formula  space group  case  functional  remark  formation energy per step period at the center of the chemical potential range bounded by the pure elements [meV]  step energy per unit length at chemical potentials midway between the pure-element limits [meV/Å]  step energy per repeat unit under Ni-rich conditions (Δμ_Ni = 0 relative to elemental Ni) [meV]  step energy per repeat unit under Al-rich conditions (Δμ_Al = 0 relative to elemental Al) [meV]
cubic NiAl (nickel monoaluminide)  Pm-3m  step running along the [001] direction on the (110) facet, stepped (320) surface, terraces 10.1 Å across, non-reconstructed one-layer step, edge termination of second-lowest PBEsol formation energy with chemical potentials halfway between their limits, most undercoordinated atom Ni (8 neighbors), depleted in Al by 0.5 atoms per repeat length relative to bulk and terraces  RPBE on rescaled PBEsol geometries  the same calculation in r2SCAN+rVV10 missed its lab check  729  250.2  407  1052